First-principles data

HSE06 on r²SCAN geometries predicts that an In atom (bonded to 5 O; to 6 O without the defect; 2.37 Å from the defect) at an O vacancy (charge +2; the missing O was bonded to 4 In; nearest metals In at 2.4 Å, In at 2.4 Å, In at 2.7 Å, In at 2.9 Å and Zn at 3.6 Å) in amorphous In-Zn oxide (In:Zn = 2:1) (remark: such values missed their lab check, which had only other elements; a learned potential made the glass) has a ¹¹⁵In C_Q of -221 MHz.
r²SCAN gives an In atom (bonded to 6 O at 2.14 to 2.29 Å) in glassy In2O3 (sample 6, generated by quenching, no defect introduced) (remark: such values missed their lab check, which had only other elements; a learned potential made the glass) a ¹¹⁵In C_Q of 125 MHz and a quadrupolar asymmetry parameter ηQ of 0.66.